{"formula": "a-In₂O₃", "case": "In atom (bonded to 5 O at 2.07 to 2.23 Å), defect-free, quenched sample 7", "xc": "HSE06 on r2SCAN geometries", "remark": "such values missed their lab check, which had only other elements; a learned potential made the glass", "¹¹⁵In NQCC (C_Q) [MHz]": 208}
{"formula": "non-crystalline In–Ga–Zn oxide with [In]:[Ga]:[Zn] = 1:2:1", "case": "In atom (bonded to 5 O; 3.75 Å from the defect) at an O vacancy (charge 0; the missing O was bonded to 2 In and 1 Ga; nearest metals Zn at 1.5 Å, Ga at 1.8 Å, In at 2.2 Å, In at 2.4 Å and In at 3.7 Å)", "xc": "LAK on r2SCAN geometries", "remark": "such values missed their lab check, which had only other elements; a learned potential made the glass", "¹¹⁵In NQCC (C_Q) [MHz]": -179}
{"formula": "amorphous indium gallium oxide with an atomic In:Ga ratio of 3:1", "case": "In atom (bonded to 5 O; to 4 O without the defect; 3.83 Å from the defect) at an O vacancy holding one H (charge +1; as H on metal; the missing O was bonded to 2 In and 2 Ga; nearest metals Ga at 1.9 Å, In at 2.3 Å, Ga at 2.4 Å, In at 2.5 Å and Ga at 3.4 Å)", "xc": "HSE06 on r2SCAN geometries", "remark": "such values missed their lab check, which had only other elements; a learned potential made the glass; the structure isn't a minimum in HSE06; includes a lasting rearrangement of the glass", "¹¹⁵In NQCC (C_Q) [MHz]": -172}
{"formula": "non-crystalline In–Ga–Zn oxide with [In]:[Ga]:[Zn] = 3:1:2", "case": "In atom (bonded to 6 O; 3.26 Å from the defect) at an O vacancy holding one H (charge -1; as H on metal; the missing O was bonded to 1 In, 1 Ga and 2 Zn; nearest metals Ga at 2.0 Å, Zn at 2.1 Å, Zn at 2.1 Å, In at 2.5 Å and Ga at 3.3 Å)", "xc": "HSE06 on r2SCAN geometries", "remark": "such values missed their lab check, which had only other elements; a learned potential made the glass; it may ionize in a larger cell; metals trap two of the electrons, and in HSE06 such forms are almost never as stable as charge +1", "¹¹⁵In NQCC (C_Q) [MHz]": -191}
{"formula": "amorphous indium gallium oxide with an atomic In:Ga ratio of 1:1", "case": "In atom (bonded to 5 O; 3.35 Å from the defect) at an O vacancy with one H 3.7 Å away (charge -1; as H on metal; the missing O was bonded to 1 In and 2 Ga; the metals nearest to the vacant site are In at 1.5 Å, In at 2.0 Å, In at 2.4 Å, In at 3.3 Å and Ga at 3.3 Å)", "xc": "r2SCAN", "remark": "such values missed their lab check, which had only other elements; a learned potential made the glass; it may ionize in a larger cell; metals trap two of the electrons, and in HSE06 such forms are almost never as stable as charge +1", "¹¹⁵In NQCC (C_Q) [MHz]": -98, "asymmetry parameter η of the electric field gradient tensor": 0.49}
{"formula": "non-crystalline In–Ga–Zn oxide with [In]:[Ga]:[Zn] = 3:2:1", "case": "In atom (bonded to 5 O and 1 H; to 6 O without the defect; 1.92 Å from the defect) at an O vacancy holding two H (charge 0; as two H on metals; the missing O was bonded to 2 In and 2 Ga; nearest metals Ga at 1.6 Å, Ga at 1.9 Å, In at 2.9 Å, In at 3.4 Å and In at 3.5 Å)", "xc": "LAK on r2SCAN geometries", "remark": "such values missed their lab check, which had only other elements; a learned potential made the glass; includes a lasting rearrangement of the glass", "¹¹⁵In NQCC (C_Q) [MHz]": -279}
{"formula": "non-crystalline In–Ga–Zn oxide with [In]:[Ga]:[Zn] = 5:1:3", "case": "In atom (bonded to 6 O; 2.56 Å from the defect) at an O vacancy (charge +2; the missing O was bonded to 3 In and 1 Zn; nearest metals Zn at 2.2 Å, In at 2.4 Å, In at 2.5 Å, In at 2.6 Å and In at 3.0 Å)", "xc": "r2SCAN", "remark": "such values missed their lab check, which had only other elements; a learned potential made the glass", "¹¹⁵In NQCC (C_Q) [MHz]": 180, "asymmetry parameter η of the electric field gradient tensor": 0.86}
{"formula": "amorphous In-Ga-Zn oxide (In:Ga:Zn = 2:3:1)", "case": "In atom (bonded to 5 O; to 6 O without the defect; 2.51 Å from the defect) at an O vacancy (charge +2; the missing O was bonded to 2 In and 1 Ga; nearest metals In at 1.7 Å, Ga at 2.1 Å, In at 2.5 Å, Ga at 2.8 Å and Zn at 3.0 Å)", "xc": "LAK on r2SCAN geometries", "remark": "such values missed their lab check, which had only other elements; a learned potential made the glass; includes a lasting rearrangement of the glass", "¹¹⁵In NQCC (C_Q) [MHz]": 325}
{"formula": "amorphous indium gallium oxide with an atomic In:Ga ratio of 2:1", "case": "In atom (bonded to 6 O at 2.14 to 2.35 Å), defect-free, quenched sample 8", "xc": "r2SCAN", "remark": "such values missed their lab check, which had only other elements; a learned potential made the glass; the sign means little, as η is near 1", "¹¹⁵In NQCC (C_Q) [MHz]": 175, "asymmetry parameter η of the electric field gradient tensor": 0.99}
{"formula": "non-crystalline In–Ga–Zn oxide with [In]:[Ga]:[Zn] = 4:1:1", "case": "In atom (bonded to 5 O at 2.04 to 2.43 Å), defect-free, quenched sample 6", "xc": "r2SCAN", "remark": "such values missed their lab check, which had only other elements; a learned potential made the glass", "¹¹⁵In NQCC (C_Q) [MHz]": -296, "asymmetry parameter η of the electric field gradient tensor": 0.54}
{"formula": "non-crystalline In–Ga–Zn oxide with [In]:[Ga]:[Zn] = 1:3:6", "case": "In atom (bonded to 5 O; 3.18 Å from the defect) at interstitial H (charge -1; as a hydroxyl; nearest metals Zn at 2.5 Å, Zn at 2.6 Å, In at 2.7 Å, In at 2.8 Å and In at 3.1 Å)", "xc": "LAK on r2SCAN geometries", "remark": "such values missed their lab check, which had only other elements; a learned potential made the glass; metals trap two of the electrons, and in HSE06 such forms are almost never as stable as charge +1", "¹¹⁵In NQCC (C_Q) [MHz]": 173}
{"formula": "amorphous In-Ga-Zn oxide (In:Ga:Zn = 2:1:2)", "case": "In atom (bonded to 5 O; 3.68 Å from the defect) at an O vacancy holding one H (charge -1; as H on metal; the missing O was bonded to 2 In and 1 Ga; nearest metals Ga at 1.6 Å, In at 1.6 Å, In at 2.8 Å, Ga at 3.2 Å and Zn at 3.5 Å)", "xc": "LAK on r2SCAN geometries", "remark": "such values missed their lab check, which had only other elements; a learned potential made the glass; it may ionize in a larger cell; metals trap two of the electrons, and in HSE06 such forms are almost never as stable as charge +1", "¹¹⁵In NQCC (C_Q) [MHz]": -379}
{"formula": "non-crystalline In–Ga–Zn oxide with [In]:[Ga]:[Zn] = 2:1:3", "case": "In atom (bonded to 5 O; to 6 O without the defect; 2.53 Å from the defect) at an O vacancy holding one H (charge -1; as H on metal; the missing O was bonded to 3 In and 1 Zn; nearest metals In at 2.0 Å, Zn at 2.4 Å, In at 2.4 Å, In at 2.5 Å and Zn at 2.9 Å)", "xc": "r2SCAN", "remark": "such values missed their lab check, which had only other elements; a learned potential made the glass; metals trap two of the electrons, and in HSE06 such forms are almost never as stable as charge +1; includes a lasting rearrangement of the glass", "¹¹⁵In NQCC (C_Q) [MHz]": 170, "asymmetry parameter η of the electric field gradient tensor": 0.53}
{"formula": "non-crystalline In–Ga–Zn oxide with [In]:[Ga]:[Zn] = 10:1:1", "case": "In atom (bonded to 6 O at 2.07 to 2.30 Å), defect-free, quenched sample 6", "xc": "HSE06 on r2SCAN geometries", "remark": "such values missed their lab check, which had only other elements; a learned potential made the glass", "¹¹⁵In NQCC (C_Q) [MHz]": -235}
{"formula": "amorphous In-Ga-Zn oxide (In:Ga:Zn = 3:1:1)", "case": "In atom (bonded to 5 O; 3.23 Å from the defect) at an O vacancy with one H 3.9 Å away (charge -1; as H on metal; the missing O was bonded to 2 In and 1 Zn; the metals nearest to the vacant site are Ga at 1.1 Å, Zn at 1.8 Å, Zn at 2.0 Å, In at 3.3 Å and Zn at 3.4 Å)", "xc": "HSE06 on r2SCAN geometries", "remark": "such values missed their lab check, which had only other elements; a learned potential made the glass; it may ionize in a larger cell; metals trap two of the electrons, and in HSE06 such forms are almost never as stable as charge +1", "¹¹⁵In NQCC (C_Q) [MHz]": 180}
{"formula": "low-density amorphous InGaZnO₄ (5.24 g/cm³)", "case": "In atom (with a share of the trapped electrons; neighbours O at 2.10, 2.19, 2.34 and 2.63 Å; nearest metal Zn at 2.86 Å; 2.0 Å from the defect) at an O vacancy with one H 3.1 Å away (charge -1; as H on metal; the missing O was bonded to 1 In, 2 Ga and 1 Zn; the metals nearest to the vacant site are Zn at 1.6 Å, In at 2.0 Å, Ga at 2.3 Å, In at 3.2 Å and Ga at 3.4 Å)", "xc": "r2SCAN", "remark": "such values missed their lab check, which had only other elements; a learned potential made the glass; it may ionize in a larger cell; metals trap two of the electrons, and in HSE06 such forms are almost never as stable as charge +1; the sign means little, as η is near 1", "¹¹⁵In NQCC (C_Q) [MHz]": -298, "asymmetry parameter η of the electric field gradient tensor": 0.93}